DFT results

We ran PBEsol ΔSCF on r2SCAN+rVV10 geometries on a B atom (bonded to 4 H and B; 2.5 Å above the adsorbate-free surface's top heavy atom) of intact adsorbed B2H6 on Mo(110), with half a layer of O in threefold hollows (2×1) (coverage 0.89 per nm²) (remark: not checked against measurements; at best metastable, as a reacted form is lower) and found that its vacuum-referenced B 1s binding-energy shift (work function of the adsorbate-free surface added) vs. gas-phase B2H6 (B bonded to 4 H and B) is -1.95 eV. We ran PBEsol ΔSCF on r2SCAN+rVV10 geometries on a B atom (bonded to 4 H and B) of intact adsorbed B2H6 on adsorbate-free W(110) (coverage 0.88 × 10¹⁴ cm⁻²) (remark: not checked against measurements; partly dissociated, with a bond stretched by over 18%; at best metastable, as a reacted form is lower) and found that its vacuum-referenced B 1s binding-energy shift (work function of the adsorbate-free surface added) vs. gas-phase B2H6 (B bonded to 4 H and B) is -3.19 eV.